DFT results

[r²SCAN] CaC6 (space group R-3m), (10-10) surface, 3.7 Å film: surface energy = 2.12 J/m2
[r²SCAN+D3(BJ)] TiCl2 (space group R3m), isolated sheet, 2-layer-thick film: electron affinity = 3.40 eV